First-principles data

ωB97M-V//r2SCAN+rVV10 predicts that the reaction Si3H8 → SiH(SiH3)2* + H* (opening one of the surface's Si-Ge bonds) on Si0.5Ge0.5(100)-(2×1), with one H on each dimer atom (1.22 nm² cell) (remark: r2SCAN+rVV10 missed its lab check on barriers; one random arrangement of the alloy) has an activation barrier (from the adsorbed state) of 2.23 eV and a transition-state energy (relative to the separated reactants) of 1.60 eV.

optB88-vdW//r2SCAN+rVV10 gives an inhibitor layer of benzoic acid (bound by PhCOOH → C7H5O2* + ½ H2) on bare TiN(100) surface (A = 1.78 nm² per cell) (remark: r2SCAN+rVV10 missed its lab check on layers' densities and losses; its electronic state is in doubt) a reaction energy per added molecule (from 0 to 0.6 per nm²) of -2.50 eV.

ωB97M-V//r2SCAN+rVV10 predicts that the reaction [C6H5O3P]H* + Hf(NMe2)4 → [C6H5O3P]Hf(NMe2)3* + HNMe2 (Hf(NMe2)4 = tetrakis(dimethylamido)hafnium) at a full inhibitor layer of phenylphosphonic acid (bound by PhPO3H2 + OH* → PC6H5O3* + H* + H2O; 3.3 per nm²), less one molecule per cell, on OH-terminated amorphous HfO₂ (6.7 OH nm⁻²) (A = 1.19 nm² per cell) (remark: not checked against measurements; one patch of a glass that a learned potential made; the reference layer relaxed to a lower form) has a reaction energy (from the separated reactants to the adsorbed products) of -2.46 eV and a reaction energy (from the separated reactants to the separated products) of -2.16 eV.

r2SCAN+rVV10 predicts that the reaction Ru(EtCp)* + H2 → RuH(EtCp)* + H* (with that H on an atom that held the fragment) on amorphous Ta₂O₅ with adsorbed O-Ru(EtCp)* (OH density 4.7 per nm²) from the reaction of Ru(EtCp)(NC4H4) with O-H* that releases pyrrole (C4H4NH) (A = 1.27 nm² per cell) (remark: one patch of a glass that a learned potential made; the slab has a lower form) has a H-O distance at the transition state (a bond that the reaction forms) of 1.01 Å, a Ru-H distance at the transition state (a bond that the reaction forms) of 1.66 Å, a H-H distance at the transition state (a bond that the reaction breaks) of 1.66 Å and a lower bound on the transition state's imaginary frequency of 357 cm-1.